At the DFT-LDA level, HfO2 with the monoclinic P21/c structure and 6.25% cationic substitution by Ti (coherent with the (111) plane of the polar phase at +3% biaxial strain, in its own most stable orientation, one SQS supercell (Hf30Ti2O64)) (remark: not checked against measurements) shows a smallest pseudocubic lattice constant of 4.891 angstrom, an intermediate pseudocubic lattice parameter of 5.060 angstrom and a long-axis lattice parameter of the pseudocubic cell of 5.265 angstrom.

At the DFT (PBEsol) level, tetragonal (P42/nmc) ZrO2 with Gd on 12.5% of the cation sites and Ta on 12.5% of the cation sites (stress-free, one quasi-random Zr24Gd4Ta4O64 cell) (remark: not checked against measurements) shows a smallest pseudocubic lattice constant of 5.109 angstrom, an intermediate pseudocubic lattice parameter of 5.123 angstrom and a long-axis lattice parameter of the pseudocubic cell of 5.184 angstrom.

At the DFT-LDA level, charge-compensated Gd-doped tetragonal Hf0.5Zr0.5O2 (P42/nmc) with Gd on 6.25% of cation sites and vacancies on 1.56% of O sites (coherent with the (001) plane of the polar phase at -2% biaxial strain, in its own most stable orientation, one SQS supercell (Hf15Zr15Gd2O63)) (remark: not checked against measurements) shows a smallest pseudocubic lattice constant of 4.915 angstrom, an intermediate pseudocubic lattice parameter of 5.089 angstrom and a long-axis lattice parameter of the pseudocubic cell of 5.109 angstrom.

According to DFT (PBEsol), the monoclinic polymorph of HfO2 (space group P21/c) (epitaxially strained to the (101) plane of the polar phase at +3% biaxial strain, in its own lowest-energy orientation) (remark: not checked against measurements) has a smallest pseudocubic lattice constant of 4.982 angstrom, an intermediate pseudocubic lattice parameter of 5.119 angstrom and a long-axis lattice parameter of the pseudocubic cell of 5.168 angstrom.

According to DFT-LDA, tetragonal (P42/nmc) Hf0.5Zr0.5O2 with La on 12.5% of the cation sites and W on 6.25% of the cation sites (stress-free, one quasi-random Hf13Zr13La4W2O64 cell) (remark: not checked against measurements; the tetragonal cell is distorted, and is tetragonal only on average) has a smallest pseudocubic lattice constant of 5.064 angstrom, an intermediate pseudocubic lattice parameter of 5.139 angstrom and a long-axis lattice parameter of the pseudocubic cell of 5.251 angstrom.

According to r2SCAN meta-GGA, tetragonal (P42/nmc) Hf0.5Zr0.5O2 with Y on 6.25% of the cation sites and compensating vacancies on 1.56% of the O sites (clamped to the polar phase's (001) plane at 0% biaxial strain, in its own lowest orientation, one quasi-random Hf15Zr15Y2O63 cell) (remark: not checked against measurements; the tetragonal cell is distorted, and is tetragonal only on average) has a smallest pseudocubic lattice constant of 5.067 angstrom, an intermediate pseudocubic lattice parameter of 5.113 angstrom and a long-axis lattice parameter of the pseudocubic cell of 5.278 angstrom.

At the DFT (PBEsol) level, charge-compensated La-doped tetragonal Hf0.5Zr0.5O2 (P42/nmc) with La on 6.25% of cation sites and vacancies on 1.56% of O sites (coherent with the (111) plane of the polar phase at 0% biaxial strain, in its own most stable orientation, one SQS supercell (Hf15Zr15La2O63)) (remark: not checked against measurements; the tetragonal cell is distorted, and is tetragonal only on average) shows a smallest pseudocubic lattice constant of 5.101 angstrom, an intermediate pseudocubic lattice parameter of 5.111 angstrom and a long-axis lattice parameter of the pseudocubic cell of 5.208 angstrom.

According to DFT-LDA, cation-anion co-doped Hf0.5Zr0.5O2 (Ta on 3.12% of metal sites, N on 1.56% of anion sites) in the antipolar orthorhombic Pbca phase (cell and ions relaxed to zero stress, single Zr16Hf15TaO63N SQS cell) (remark: not checked against measurements) has a smallest pseudocubic lattice constant of 4.965 angstrom, an intermediate pseudocubic lattice parameter of 5.015 angstrom and a long-axis lattice parameter of the pseudocubic cell of 5.190 angstrom.

According to r2SCAN meta-GGA, m-Hf0.5Zr0.5O2 (space group P21/c) with substitutional Al at 12.5% and Ge at 6.25% of cation sites plus charge-compensating vacancies at 3.12% of O sites (cell and ions relaxed to zero stress, single Hf13Zr13Al4Ge2O62 SQS cell) (remark: not checked against measurements) has a smallest pseudocubic lattice constant of 5.097 angstrom, an intermediate pseudocubic lattice parameter of 5.113 angstrom and a long-axis lattice parameter of the pseudocubic cell of 5.295 angstrom.

According to r2SCAN meta-GGA, antipolar orthorhombic (Pbca) ZrO2 with Y on 6.25% of the cation sites and Nb on 6.25% of the cation sites (clamped to the polar phase's (001) plane at 0% biaxial strain, in its own lowest orientation, one quasi-random Zr28Y2Nb2O64 cell) (remark: not checked against measurements) has a smallest pseudocubic lattice constant of 5.053 angstrom, an intermediate pseudocubic lattice parameter of 5.080 angstrom and a long-axis lattice parameter of the pseudocubic cell of 5.293 angstrom.

At the DFT (PBEsol) level, In-doped m-HfO2 (P21/c), 6.25 cat% In, with 1.56% compensating O vacancies (coherent with the (001) plane of the polar phase at +2% biaxial strain, in its own most stable orientation, one SQS supercell (Hf30In2O63)) (remark: not checked against measurements) shows a smallest pseudocubic lattice constant of 5.123 angstrom, an intermediate pseudocubic lattice parameter of 5.129 angstrom and a long-axis lattice parameter of the pseudocubic cell of 5.335 angstrom.

According to DFT-LDA, Cr-doped m-Hf0.5Zr0.5O2 (P21/c), 12.5 cat% Cr, with 3.12% compensating O vacancies (cell and ions relaxed to zero stress, single Hf14Zr14Cr4O62 SQS cell) (remark: not checked against measurements) has a smallest pseudocubic lattice constant of 5.015 angstrom, an intermediate pseudocubic lattice parameter of 5.139 angstrom and a long-axis lattice parameter of the pseudocubic cell of 5.161 angstrom.

According to DFT (PBEsol), the tetragonal polymorph of HfO2 (P42/nmc) with 3.12% of its cation sites taken by Si and 3.12% by Sn (cell and ions relaxed to zero stress, single Hf30SiSnO64 SQS cell) (remark: not checked against measurements; the tetragonal cell is distorted, and is tetragonal only on average) has a smallest pseudocubic lattice constant of 5.043 angstrom, an intermediate pseudocubic lattice parameter of 5.060 angstrom and a long-axis lattice parameter of the pseudocubic cell of 5.186 angstrom.

At the r2SCAN meta-GGA level, lanthanum-doped o-HfO2 (Pbcn), dopant content 6.25% of cation sites, compensating oxygen-vacancy content 1.56% of oxygen sites (cell and ions relaxed to zero stress, single Hf30La2O63 SQS cell) (remark: not checked against measurements) shows a smallest pseudocubic lattice constant of 4.956 angstrom, an intermediate pseudocubic lattice parameter of 5.248 angstrom and a long-axis lattice parameter of the pseudocubic cell of 5.727 angstrom.

According to HSE06 hybrid DFT, baddeleyite-type (P21/c) HfO2 with Si substituting 3.12% of the cations and uncompensated vacancies on 3.12% of the O sites (cell and ions relaxed to zero stress, single Hf31SiO62 SQS cell) (remark: not checked against measurements) has a smallest pseudocubic lattice constant of 5.140 angstrom, an intermediate pseudocubic lattice parameter of 5.146 angstrom and a long-axis lattice parameter of the pseudocubic cell of 5.314 angstrom.

At the r2SCAN+rVV10 level, P21/c-phase HfO2 with an uncompensated oxygen-vacancy concentration of 3.12% of oxygen sites (constrained to polar-phase (111) (ε_biaxial = +2%), own most stable orientation, Hf32O62 per cell) (remark: not checked against measurements) shows a smallest pseudocubic lattice constant of 4.921 angstrom, an intermediate pseudocubic lattice parameter of 5.088 angstrom and a long-axis lattice parameter of the pseudocubic cell of 5.297 angstrom.